Crystal & Space group & Case & Theory & Remark & Surface energy σ [J/m²] \\
\hline
ZnVO3 & P-1 & (001) surface, 15.0 Å film & r2SCAN+rVV10 & doubtful: it includes the strain energy of another functional's geometry & 0.66 \\
tetragonal RhMg₂(110) surface & I4/mmm & 4.5 Å thick film & r2SCAN+rVV10 & doubtful: it includes the strain energy of another functional's geometry & 1.56 \\
tetragonal Sc₅GeS₄(001) surface & I4/m & 10.4 Å thick film & PET-OMat-S (machine-learned potential) & - & 0.49 \\
SrNiAl2 & R-3m & (11-20) surface, 10.4 Å film & GGA-PBEsol & - & 1.20 \\
orthorhombic Ru₅Nb(100) surface & Cmmm & 5.7 Å thick film & optB88-vdW & doubtful: it includes the strain energy of another functional's geometry & 3.17 \\
ilmenite-type ZnTiO3 & R-3 & (10-11) surface, 16.7 Å film & r2SCAN+D3(BJ)-ATM & - & 1.46 \\
Ta5RhPt4 & P4/mmm & (110) surface, 7.9 Å film & r²SCAN & - & 2.79 \\
tetragonal CuPt₄Nb₅(110) surface & P4/mmm & 3.9 Å thick film & SevenNet-0 (machine-learned potential) & - & 1.61 \\
PbSnSTe & Cm & (010) surface, 8.6 Å film & LDA & doubtful: it includes the strain energy of another functional's geometry & 0.46 \\
hexagonal AlMgB₄(11-20) surface & P6/mmm & 4.5 Å thick film & GGA-PBEsol & - & 2.72 \\
rhombohedral GaIn₂Sr₄(10-11) surface & R-3m & 14.3 Å thick film & r²SCAN & - & 0.66 \\
tetragonal Mo₄Nb(100) surface & I4/m & 10.6 Å thick film & MACE-MPA-0 (machine-learned potential) & - & 2.96 \\
tetragonal RuMo₂Ti₂(110) surface & I4/mmm & 8.7 Å thick film & rev-vdW-DF2 & doubtful: it includes the strain energy of another functional's geometry & 2.79 \\
hexagonal Ag₆LaBa₂(10-10) surface & P6/mmm & 7.2 Å thick film & r²SCAN & - & 0.71 \\
tetragonal CrNa₃O₄(100) surface & I-42m & 7.5 Å thick film & GGA-PBEsol & - & 0.66 \\
TaRu5Si4 & P4/mmm & (101) surface, 8.6 Å film & GGA-PBEsol & - & 3.00 \\